Calculated properties

## ordered HfSi0.5Sn0.5 (P21/m, No. 11), (010) face, 5.9 Å thick layer
PET-MAD-S 1.6 (machine-learned potential) results
surface formation energy: 1.5 J/m^2

## yttrium orthoniobate (P21, No. 4), (100) face, 15.3 Å thick layer
GGA-PBEsol results
surface formation energy: 1.1 J/m^2

## InGaAlAs3 (P3m1, No. 156), (11-20) face, 8.2 Å thick layer
PBE+D3(BJ) results
remark: doubtful: it includes the strain energy of another functional's geometry
surface formation energy: 0.7 J/m^2

## CaV2As2 (P-3m1, No. 164), (11-20) face, 3.9 Å thick layer
GGA-PBE results
surface formation energy: 1.1 J/m^2

## MoSiC2 (P63mc, No. 186), (10-10) face, 10.7 Å thick layer
GGA-PBEsol results
surface formation energy: 1.8 J/m^2

## CoZnAsBr (R3m), (11-20) surface, 7.0 Å film
DFT-LDA results
surface formation energy: 0.3 J/m^2

## Ni (Fm-3m), (111) surface, 8.1 Å film
MEAM (force field) results
surface formation energy: 1.6 J/m^2
experimental value: Ni (Fm-3m): mean surface energy 1.82 J/m²

## TiTaW2 (Cmm2, No. 35), (010) face, 4.5 Å thick layer
r²SCAN results
remark: doubtful: it includes the strain energy of another functional's geometry
surface formation energy: 2.8 J/m^2

## Ta2W2Mo (Cm), (010) surface, 6.7 Å film
PET-OMat-S (machine-learned potential) results
surface formation energy: 2.8 J/m^2

## Co3Al4 (C2/m, No. 12), (001) face, 9.0 Å thick layer
MACE-MPA-0 (machine-learned potential) results
surface formation energy: 1.6 J/m^2

## nickel monoaluminide (R-3m, No. 166), (10-10) face, 3.9 Å thick layer
r²SCAN+rVV10 results
surface formation energy: 2.0 J/m^2

## InGa2Sb2As (P3m1, No. 156), (11-20) face, 6.5 Å thick layer
PET-OMat-S (machine-learned potential) results
surface formation energy: 0.4 J/m^2